RbKAgBi [Amm2] by r2SCAN+rVV10 => theoretical energy gap 1.1 eV
AlIr₂TiLa [I4̄m2, No. 119] by DFT-r2SCAN => interband contribution to ε2 at 0.5 eV 56, interband contribution to ε2 at 0.75 eV 52, interband contribution to ε2 at 1 eV 34, interband contribution to ε2 at 1.25 eV 23, interband contribution to ε2 at 1.5 eV 17, interband contribution to ε2 at 2 eV 15
Cu₃CeLi₄F₁₂ [Im3̄, No. 204] by r2SCAN+U => orbital-resolved DOS at EF for Ce 5d (eV⁻¹ per Ce atom) 0.078, orbital-resolved DOS at EF for Ce 4f (eV⁻¹ per Ce atom) 0.019, orbital-resolved DOS at EF for Cu 3d (eV⁻¹ per Cu atom) 4.01, orbital-resolved DOS at EF for F 2p (eV⁻¹ per F atom) 0.23
CuAu4Al3 [I4/mmm] by DFT-r2SCAN => interband contribution to ε2 at 0.5 eV 78, interband contribution to ε2 at 0.75 eV 49, interband contribution to ε2 at 1 eV 37, interband contribution to ε2 at 1.25 eV 27, interband contribution to ε2 at 1.5 eV 28, interband contribution to ε2 at 2 eV 23
MgMnO2 [Pmmn] by r2SCAN+U => splitting between the top valence band and the next same-spin band 0.00 eV
PtNi₃Ca₂Ge₄ [P4̄m2, No. 115] by DFT-r2SCAN => per-atom electron population of the occupied Ge(4p) states 3.2, normalized first moment of the occupied Ge 4p projected density of states about EF -3.48 eV
Nb6Mo5Ge [Immm] by DFT-r2SCAN => interband contribution to ε2 at 0.5 eV 78, interband contribution to ε2 at 0.75 eV 75, interband contribution to ε2 at 1 eV 56, interband contribution to ε2 at 1.25 eV 46, interband contribution to ε2 at 1.5 eV 46, interband contribution to ε2 at 2 eV 33
GaIn₂Au₃ [C2/c, No. 15] by DFT-r2SCAN => per-atom electron population of the occupied Au(5d) states 9.6, normalized first moment of the occupied Au 5d projected density of states about EF -4.85 eV, per-atom electron population of the occupied In(5s) states 1.4, normalized first moment of the occupied In 5s projected density of states about EF -5.11 eV, per-atom electron population of the occupied In(5p) states 1.8, normalized first moment of the occupied In 5p projected density of states about EF -3.79 eV
HfMn4In [F-43m] by DFT-r2SCAN => orbital-resolved DOS at EF for Hf 5d (eV⁻¹ per Hf atom) 0.92, orbital-resolved DOS at EF for Mn 3d (eV⁻¹ per Mn atom) 0.66, orbital-resolved DOS at EF for In 5s (eV⁻¹ per In atom) 0.036, orbital-resolved DOS at EF for In 5p (eV⁻¹ per In atom) 0.26
Sn₂NiCa₂ [C2/m, No. 12] by DFT-r2SCAN => shear modulus μ 31.3 GPa, Young's modulus E 79.2 GPa, Poisson ratio (ν) 0.26, ρ_calc 5.08 g/cm^3, incompressibility K 55.9 GPa, universal anisotropy factor AU 0.16
YTlLi₂Br₆ [R3, No. 146] by r2SCAN+rVV10 => dNN(Li–Br) 2.67 Å, dNN(Y–Br) 2.80 Å, dNN(Tl–Br) 3.16 Å
RbTlSe₂H₂ [I4/m, No. 87] by r2SCAN+rVV10 => splitting of the top two valence bands 0.17 eV